DFT results

m-ZrO2, Pd(Zr), net spin 2 μB at charge +2 and 1 μB at charge +1, in a metastable form at charge +2 by DD-r2SCAN (remark: the same atoms are lower as another defect; the host also self-traps holes; from an extrapolated curve; such barriers missed their lab check, and real ones can be far lower) → classical barrier for hole capture at charge state +1 (configuration-coordinate diagram) 0.04 eV, Marcus hole-capture barrier, q = +1 0.05 eV
InGaZnO4 (P2/m), N on O's site next to Zn on Ga's site, with its cations ordered, on the O site with 1 Ga + 3 In neighbours at a mean 2.15 Å, net spin 1 μB at charge +3 and 2 μB at charge +2, in a metastable form at charge +2 by HISS (remark: it has rearranged away from the named sites; an unsure charge correction; such barriers missed their lab check, and real ones can be far lower) → classical barrier for hole capture at charge state +2 (configuration-coordinate diagram) 1.12 eV
beta-Ga2O3 (No. 12), (Li(Ga)–H(i)) defect complex, on the Ga site with 4 O neighbours at a mean 1.84 Å, net spin 2 μB at charge +1 and 1 μB at charge 0 by DD-r2SCAN (remark: the host also self-traps holes; from an extrapolated curve; such barriers missed their lab check, and real ones can be far lower) → classical barrier for hole capture at charge state 0 (configuration-coordinate diagram) 0.07 eV
monoclinic HfO2, (Sr(Hf)–Li(i)) defect complex, net spin 0 μB at charge +1 and 1 μB at charge 0 by HISS (remark: one charge is never the lowest (negative U); the carrier changes its orbital on the way; one vibration describes it poorly; the host also self-traps holes; such barriers missed their lab check, and real ones can be far lower) → classical barrier for hole capture at charge state 0 (configuration-coordinate diagram) 1.27 eV
AlN, (O(N)–H(i)) defect complex, net spin 1 μB at charge +1 and 0 μB at charge 0 by hybrid DFT (HSE06) (remark: one charge is never the lowest (negative U); such barriers missed their lab check, and real ones can be far lower) → classical barrier to electron trapping by the defect in charge state +1, from configuration-coordinate curves 1.00 eV, Marcus electron-capture barrier, q = +1 1.32 eV, classical barrier for hole capture at charge state 0 (configuration-coordinate diagram) 0.02 eV, Marcus hole-capture barrier, q = 0 0.00 eV
Si, (Ge(Si)–Si(i)) defect complex, net spin 0 μB at charge +2 and 1 μB at charge +1 by DFT (r2SCAN) (remark: one charge is never the lowest (negative U); from an extrapolated curve; such barriers missed their lab check, and real ones can be far lower) → classical barrier to electron trapping by the defect in charge state +2, from configuration-coordinate curves 0.10 eV
antiferrodistortive SrTiO3, Au(Ti), net spin 0 μB at charge +1 and 1 μB at charge 0 by DD-r2SCAN (remark: one charge is never the lowest (negative U); the carrier changes its orbital on the way; depends on the cell's size; may include a distortion of the host itself; from an extrapolated curve; such barriers missed their lab check, and real ones can be far lower) → classical barrier to electron trapping by the defect in charge state +1, from configuration-coordinate curves 0.01 eV
beta-SiC, Co(Si), net spin 3 μB at charge 0 and 4 μB at charge -1, in a metastable form at charge 0 by DD-r2SCAN (remark: the spin is unsure; such barriers missed their lab check, and real ones can be far lower) → classical barrier to electron trapping by the defect in charge state 0, from configuration-coordinate curves 1.23 eV, Marcus electron-capture barrier, q = 0 1.18 eV, Marcus hole-capture barrier, q = -1 0.49 eV
β-Si3N4, (H(i)–H(i)) defect complex, net spin 1 μB at charge -1 and 0 μB at charge -2, in a metastable form at charge -2 by HISS (remark: one charge is never the lowest (negative U); a lower electronic state was found; the pair isn't bound at some charges; such barriers missed their lab check, and real ones can be far lower) → classical barrier to electron trapping by the defect in charge state -1, from configuration-coordinate curves 0.27 eV, Marcus electron-capture barrier, q = -1 0.25 eV, Marcus hole-capture barrier, q = -2 2.35 eV
zinc-blende GaAs (F-43m), C on As's site next to a vacancy of Ga, net spin 2 μB at charge -2 and 1 μB at charge -3 by DD-r2SCAN (remark: the pair isn't bound at some charges; such barriers missed their lab check, and real ones can be far lower) → classical barrier to electron trapping by the defect in charge state -2, from configuration-coordinate curves 0.16 eV, Marcus electron-capture barrier, q = -2 0.37 eV, Marcus hole-capture barrier, q = -3 0.42 eV
ordered Hf0.5Zr0.5O2 (No. 7), V(Hf), net spin 1 μB at charge -3 and 0 μB at charge -4 by DFT (r2SCAN) (remark: one charge is never the lowest (negative U); the carrier changes its orbital on the way; such barriers missed their lab check, and real ones can be far lower) → classical barrier to electron trapping by the defect in charge state -3, from configuration-coordinate curves 0.64 eV, Marcus electron-capture barrier, q = -3 1.13 eV
InP, Pd(In), net spin 2 μB at charge -1 and 1 μB at charge -2 by DFT (r2SCAN) (remark: the spin is unsure; one charge would lose its carrier to a band; such barriers missed their lab check, and real ones can be far lower) → classical barrier to electron trapping by the defect in charge state -1, from configuration-coordinate curves 0.04 eV, Marcus electron-capture barrier, q = -1 0.04 eV, Marcus hole-capture barrier, q = -2 1.31 eV
diamond-cubic Ge (Fd-3m), Bi on Ge's site next to C on Ge's site, net spin 1 μB at charge 0 and 0 μB at charge -1 by DD-r2SCAN (remark: from an extrapolated curve; such barriers missed their lab check, and real ones can be far lower) → classical barrier to electron trapping by the defect in charge state 0, from configuration-coordinate curves 0.00 eV, Marcus electron-capture barrier, q = 0 0.00 eV, classical barrier for hole capture at charge state -1 (configuration-coordinate diagram) 0.38 eV, Marcus hole-capture barrier, q = -1 0.64 eV
Si2N2O (Cmc21), F on O's site, net spin 0 μB at charge +1 and 1 μB at charge 0 by HISS (remark: one charge is never the lowest (negative U); one vibration describes it poorly; such barriers missed their lab check, and real ones can be far lower) → classical barrier for hole capture at charge state 0 (configuration-coordinate diagram) 1.36 eV
wurtzite GaN (P63mc), Be on Ga's site next to a vacancy of Ga, net spin 2 μB at charge +2 and 1 μB at charge +1 by HISS (remark: the same atoms are lower as another defect; from an extrapolated curve; such barriers missed their lab check, and real ones can be far lower) → classical barrier to electron trapping by the defect in charge state +2, from configuration-coordinate curves 1.67 eV
AlAs, Al(As), net spin 0 μB at charge +4 and 1 μB at charge +3 by DD-r2SCAN (remark: one charge is never the lowest (negative U); from an extrapolated curve; such barriers missed their lab check, and real ones can be far lower) → classical barrier to electron trapping by the defect in charge state +4, from configuration-coordinate curves 1.86 eV
anatase TiO2 (I41/amd), vanadium (V, which isn't a vacancy) on Ti's site, net spin 1 μB at charge 0 and 2 μB at charge -1 by DD-r2SCAN (remark: such barriers missed their lab check, and real ones can be far lower) → classical barrier to electron trapping by the defect in charge state 0, from configuration-coordinate curves 0.00 eV, Marcus electron-capture barrier, q = 0 0.00 eV
bixbyite In2O3, Te(O), net spin 1 μB at charge +3 and 0 μB at charge +2, in a metastable form at charge +3 by DFT (r2SCAN) (remark: it has rearranged away from the named sites; one charge is never the lowest (negative U); the host also self-traps holes; such barriers missed their lab check, and real ones can be far lower) → classical barrier for hole capture at charge state +2 (configuration-coordinate diagram) 0.15 eV
α-quartz SiO2 (P3221), B on Si's site next to Ge on Si's site, net spin 1 μB at charge -2 and 0 μB at charge -3, in a metastable form at charge -3 by DFT (r2SCAN) (remark: one charge is never the lowest (negative U); the pair isn't bound at some charges; an unsure charge correction; one vibration describes it poorly; such barriers missed their lab check, and real ones can be far lower) → classical barrier to electron trapping by the defect in charge state -2, from configuration-coordinate curves 0.60 eV, Marcus electron-capture barrier, q = -2 0.31 eV, Marcus hole-capture barrier, q = -3 2.20 eV
C (No. 227), Ti(C), net spin 1 μB at charge +1 and 0 μB at charge 0 by hybrid DFT (HSE06) (remark: such barriers missed their lab check, and real ones can be far lower) → classical barrier for hole capture at charge state 0 (configuration-coordinate diagram) 0.04 eV, Marcus hole-capture barrier, q = 0 0.04 eV
cassiterite (SnO2), Mg(Sn), net spin 3 μB at charge +1 and 2 μB at charge 0 by DFT (r2SCAN) (remark: the same atoms are lower as another defect; the spin is unsure; a lower electronic state was found; one charge would lose its carrier to a band; from an extrapolated curve; such barriers missed their lab check, and real ones can be far lower) → classical barrier to electron trapping by the defect in charge state +1, from configuration-coordinate curves 2.39 eV, Marcus electron-capture barrier, q = +1 2.06 eV, classical barrier for hole capture at charge state 0 (configuration-coordinate diagram) 0.29 eV, Marcus hole-capture barrier, q = 0 0.29 eV
hafnon (HfSiO4), Ni(Hf), net spin 2 μB at charge -2 and 1 μB at charge -3 by HISS (remark: the carrier changes its orbital on the way; such barriers missed their lab check, and real ones can be far lower) → classical barrier to electron trapping by the defect in charge state -2, from configuration-coordinate curves 0.02 eV, Marcus electron-capture barrier, q = -2 0.01 eV
tetragonal GeO2, Ag(Ge), net spin 2 μB at charge -1 and 1 μB at charge -2 by DFT (r2SCAN) (remark: such barriers missed their lab check, and real ones can be far lower) → classical barrier to electron trapping by the defect in charge state -1, from configuration-coordinate curves 0.17 eV, Marcus electron-capture barrier, q = -1 0.17 eV, classical barrier for hole capture at charge state -2 (configuration-coordinate diagram) 0.87 eV, Marcus hole-capture barrier, q = -2 0.85 eV
α-Al2O3 (R-3c), interstitial Fe, net spin 1 μB at charge -1 and 2 μB at charge -2 by DD-r2SCAN (remark: one charge is never the lowest (negative U); the spin is unsure; a lower electronic state was found; the carrier changes its orbital on the way; one vibration describes it poorly; from an extrapolated curve; such barriers missed their lab check, and real ones can be far lower) → classical barrier to electron trapping by the defect in charge state -1, from configuration-coordinate curves 0.14 eV, Marcus electron-capture barrier, q = -1 0.00 eV
MgO, C(O), net spin 0 μB at charge +6 and 1 μB at charge +5 by DFT (r2SCAN) (remark: it has rearranged away from the named sites; one charge is never the lowest (negative U); an unsure charge correction; one charge would lose its carrier to a band; the carrier changes its orbital on the way; such barriers missed their lab check, and real ones can be far lower) → classical barrier for hole capture at charge state +5 (configuration-coordinate diagram) 1.13 eV
zinc-blende SiGe (F-43m), Cu on Si's site, an ordered alloy, net spin 1 μB at charge -2 and 0 μB at charge -3 by hybrid DFT (HSE06) (remark: from an extrapolated curve; such barriers missed their lab check, and real ones can be far lower) → classical barrier for hole capture at charge state -3 (configuration-coordinate diagram) 1.85 eV
2H-WSe2, P(Se), net spin 1 μB at charge 0 and 0 μB at charge -1 by DFT (r2SCAN) (remark: depends on the cell's size; from an extrapolated curve; such barriers missed their lab check, and real ones can be far lower) → classical barrier for hole capture at charge state -1 (configuration-coordinate diagram) 0.06 eV